| Compound | Symmetry | Case | Method | Remark | Result |
|---|---|---|---|---|---|
| Zr2PtS6 | P-3m1 | - | rVV10 | - | elastic modulus C13 15.37 GPa; elastic modulus C33 42.19 GPa; elastic modulus C44 13.03 GPa; Poisson's ratio (Voigt–Reuss–Hill average) 0.237 |
| hexagonal Cu6InSn | P-6m2, no. 187 | - | MACE-MPA-0 (machine-learned potential) | - | B0 106 GPa |
| rhombohedral LiSe3Ta | R3c, no. 161 | - | r2SCAN | - | me* 0.45 m0 |
| CaPd2Ag4 | I4/mmm | - | HSE06 | without LO-TO splitting | maximum zone-center phonon frequency (no LO-TO splitting) 207 cm⁻¹ |
| Cs2AgSbCl6 double perovskite | Fm-3m | - | HSE06+BSE | - | refractive index at 589 nm including excitonic effects 2.431 |
| monoclinic O6SrW2 | C2/m, no. 12 | -0.5% isotropic strain within the (001) plane | PBEsol | - | calculated lowest direct band-gap energy E_dir 1.318 eV |
| orthorhombic AsMgPSi | I2_12_12_1, no. 24 | - | WC | - | me* 0.34 m0 |
| orthorhombic Ag2BaS2Se2Si | Fmm2, no. 42 | - | HSE06 | - | D_calc 5.031 g/cm^3; avg. NN distance rNN 2.449 Å; lattice constant a 9.696 Å; length of lattice vector b 9.941 Å; c lattice constant 8.262 Å; ⟨dNN⟩ for Se 2.279 Å |
| orthorhombic Hg4MgSTe4 | Imm2, no. 44 | - | MACE-MPA-0 (machine-learned potential) | - | ΔHf -0.35 eV per atom |
| trigonal LaLiSTe | P3m1, no. 156 | - | HSE06 | - | ΔHf -1.84 eV per atom |
| hexagonal AuCu6Si | P-6m2, no. 187 | - | HSE06 | doubtful: it includes the strain energy of another functional's geometry | ΔHf -0.04 eV per atom |
| orthorhombic CaCuLaRu | Amm2, no. 38 | - | AM05 | - | atomic volume 22.5 A^3/atom |
| L12 TaRh3 | Pm-3m | - | r2SCAN | - | softest optical mode frequency at q = 0 (negative if unstable) 125.5 cm⁻¹ |
| orthorhombic AgSc | Cmcm, no. 63 | - | PBEsol | - | density of states N(E) averaged over approximately EF ± 0.2 eV 0.819 states/eV per atom; mean magnitude of the group velocity on the Fermi surface 2.470 10⁵ m/s; direction-averaged ωp 2.788 eV; orientationally averaged ρλ figure of merit 21.82 10⁻¹⁶ Ω m² |
| Cu3AsO2Se2 | C2 | - | MACE-MPA-0 (machine-learned potential) | doubtful: the cell is unstable against strain in DFT | B0 56 GPa |
| rhombohedral SrCO3 (strontium carbonate) | R32, no. 155 | - | DD-PBE0 | - | calculated lowest direct band-gap energy E_dir 8.634 eV |
| trigonal Au2Ge2ScY | P3m1, no. 156 | - | MACE-MPA-0 (machine-learned potential) | - | B0 85 GPa |
| monoclinic Cu2Na2Te4Ti | C2/m, no. 12 | - | r2SCAN | - | D_calc 5.451 g/cm^3; avg. NN distance rNN 2.760 Å; lattice constant a 15.21 Å; length of lattice vector b 4.028 Å; c lattice constant 7.899 Å; conventional unit-cell parameter β 113.0 ° |
| tetragonal Ba2BrClO2Zn | I4mm, no. 107 | - | SevenNet-l3i5+D3(BJ) (machine-learned potential) | - | softest optical mode frequency at q = 0 (negative if unstable) 66.07 cm⁻¹ |
| Ca2CdZn3Te6 | P3m1 | - | r2SCAN+D4 | - | average high-frequency dielectric constant 6.356; static refractive index n(0) averaged over directions 2.521 |
| hexagonal Ca4Nb2S9 | P6_3/m, no. 176 | - | PBEsol | - | atomic volume 23.8 A^3/atom |
| tetragonal MgC2 (magnesium acetylide) | P4_2/mnm, no. 136 | +0.8% isotropic strain within the (110) plane | MACE-MPA-0 (machine-learned potential) | - | atomic volume 13.0 A^3/atom |
| Cd4MgBeS2Se4 | Cm | - | PBEsol | - | B0 56 GPa |
| orthorhombic NbPt3Ta | Cmcm, no. 63 | - | r2SCAN+D3(BJ) | - | atomic volume 15.8 A^3/atom |